Within PET-OMAD-S (machine-learned potential), tetragonal ZrTiO4 (zirconium titanium oxide) (I-4m2) (+1.6% biaxial strain in the (001) plane) is found to have an atomic volume of 12.9 Å³/atom. Within PET-OMat-S (machine-learned potential), cubic antiperovskite Ca3SbN (-2% uniaxial strain along [110]) is found to have an E_strain of 3.508 meV per atom and a stress along the uniaxial loading direction (positive for tension) of -2.465 GPa. Within HSE06@PBE, GaB3N3P (Pmm2) (at 4 GPa) is found to have a calculated smallest direct gap of 2.587 eV. trigonal Al2AsSb (P3m1) was studied in PBE+D4, where its stiffness matrix element C13 equals 28.90 GPa, its stiffness matrix element C33 equals 131.1 GPa, its stiffness matrix element C44 equals 26.98 GPa, its ν_VRH equals 0.266, its theoretical Vickers hardness (H_v, empirical model) equals 5.085 GPa and its longitudinal sound speed in the polycrystalline material equals 5.136 km/s. Sr2TaSnO6 (Fm-3m) was studied in optB88-vdW, where its DOS near E_F (about ±0.2 eV) equals 0.201 states/eV per atom. Within PET-OMat-S (machine-learned potential), orthorhombic ZrTi3O8 (zirconium titanium oxide) (C222) (+1.5% uniaxial strain along [001]) is found to have an E_strain of 1.234 meV per atom and a stress along the uniaxial loading direction (positive for tension) of 2.162 GPa. HfTiNb2Si4 (Pm) (-1.5% biaxial strain in the (100) plane) was studied in PET-OMAD-S (machine-learned potential), where its atomic volume equals 15.0 Å³/atom. rhombohedral InAlPAs (R3m) (-1.5% biaxial strain in the (0001) plane, other dimensions held) was studied in r²SCAN, where its harmonic mean of the directional hole effective masses equals 0.220 m₀.